[HSE06] CuAu-type In₀.₅Ga₀.₅As, In_As, ordered alloy, ground-state structure in each charge state (remark: the spin is unsure; a charge isn't stable at this strain; not checked against measurements): strain-induced shift in formation energy under -2% in-plane biaxial strain on (001), q = +2, EF = E_VBM = 345 meV, strain-induced shift in formation energy for the lowest-energy defect orientation, uniaxial stress along tetragonal [100], -1% strain, q = +2, EF = E_VBM = 87 meV